Y8AuIn7O24 (space group P-1)
functional: r²SCANh
theoretical E_gap with SO coupling: 2.73 eV
ρ_calc: 6.71 g cm⁻³
E_hull (compound itself excluded from the hull): 75 meV/atom

UO2(SeO4) (space group P21/c), (001) surface
functional: HSE06, as a correction to r²SCAN+rVV10
ionisation potential at the HSE06 level: 9.79 eV
electron affinity χ calculated with HSE06: 5.38 eV

Al2GeS (space group I-42d)
functional: HSE06
theoretical bandgap energy: 1.8 eV

Ni6V2W2O17 (space group R32)
functional: r²SCAN+U+rVV10
enthalpy of formation: -1.7 eV atom⁻¹

MnBe2P2 (space group P-3m1)
functional: r²SCAN
shear elastic modulus: 58 GPa
elastic modulus: 144 GPa

LiCa4GaAs2Te3 (space group P2_1/c)
functional: r²SCAN+rVV10
volume per atom: 27 Å³ per atom

PdAuBi3 (space group P21/m)
functional: r²SCAN+rVV10
bulk modulus B0: 64 GPa

Cu2HgSiSe3S (space group Cm)
functional: r²SCAN+rVV10
net spin moment: 0.0 Bohr magnetons per atom

Cs2LiAlAs2 (space group Cmce)
functional: r²SCAN+rVV10
theoretical bandgap energy: 1.6 eV

vanadium sesquioxide (space group C2/c)
functional: r²SCAN+U
shear elastic modulus: 98 GPa
elastic modulus: 255 GPa
expt.: V2O3 (α-Al2O3 type (trigonal), R-3c): shear modulus 81.2 GPa (single crystal, 298 K, Hill average, ultrasonic pulse)

AlIr2O6 (space group P21/c)
functional: r²SCAN
bulk modulus B0: 267 GPa

Mg4As2Te (space group I-4m2)
functional: HSE06 with spin-orbit coupling where it matters, averaged at 300 K, over all directions
average hole effective mass (HSE06): 0.84 m0

RhTl (space group P4/mmm)
functional: r²SCAN+rVV10
enthalpy of formation: 0.1 eV atom⁻¹

Ti7V8BO28 (space group P1)
functional: r²SCAN+U
remark: the magnetic order is undecided
net spin moment: 0.2 Bohr magnetons per atom

PdCdSb (space group F-43m)
functional: r²SCAN
ρ_calc: 8.61 g cm⁻³
E_hull (compound itself excluded from the hull): -31 meV/atom
cohesive energy per atom: 2.95 eV atom⁻¹
density of states at the Fermi level: 0.34 per eV per atom

Li2Si6O13 (space group P2_1/c)
functional: r²SCAN
ρ_calc: 2.42 g cm⁻³
E_hull (compound itself excluded from the hull): 30 meV/atom
cohesive energy per atom: 6.15 eV atom⁻¹

Ga2IrO6 (space group Pnnm)
functional: r²SCAN
net spin moment: 0.0 Bohr magnetons per atom

Ca3Ga2V3O12 (space group Ia-3d)
functional: r²SCAN
volume per atom: 12 Å³ per atom

La2NiBi (space group Pnma)
functional: r²SCAN+rVV10
volume per atom: 29 Å³ per atom

actinium iodide (space group P6_3/m), (11-20)-oriented surface
functional: r²SCAN
specific surface energy: 0.1 J/m²

Pb6Y2HfSn2Te13 (space group P-1), (1-11)-oriented surface
functional: r²SCAN+rVV10
specific surface energy: 0.4 J/m²

TaNi4Pb (space group Cmcm)
functional: r²SCAN
ρ_calc: 11.15 g cm⁻³
E_hull (compound itself excluded from the hull): 38 meV/atom
cohesive energy per atom: 5.09 eV atom⁻¹
density of states at the Fermi level: 0.31 per eV per atom

Rb2NaLiYb4I12 (space group C2/m)
functional: HSE06
theoretical bandgap energy: 3.3 eV

CdZn2F6 (space group Pbcn), (111)-oriented surface
functional: r²SCAN
specific surface energy: 0.6 J/m²